First-principles data

compound	system	method	remark	result
amorphous SiO2 with 1.4 free OH per nm²	ligand transfer O* + TaF5 → O-TaF4* + F*, which hands F to a top Si atom (originally bonded to 4 O), 1.45 nm² cell	HSE06-D3(BJ)//r2SCAN+rVV10	not checked against measurements; a higher saddle may lie on the way; a lower path may exist; one patch of a glass that a learned potential made; other bonds change too; the barrier may be largely the molecule's release from another site; the site is in a strained three-membered ring; the surface is metastable, as it has a lower form	reverse barrier 2.02 eV
Ge(110) with one F bonded to every outermost Ge atom	etch step (*Ge)GeF3 + Br(g) → *Ge• + GeBrF3(g) (Br• breaking the last Ge-Ge back bond; once the site has reacted with 2 F2), surface unit cell of 1.36 nm²	rev-vdW-DF2//r2SCAN+rVV10	r2SCAN+rVV10 missed its lab check on barriers; other bonds change too; semilocal DFT tends to lower or remove radicals' barriers	reverse activation energy from the adsorbed products 2.16 eV; max_(i<j) (E_j − E_i) along the reaction path, including desorption 0.40 eV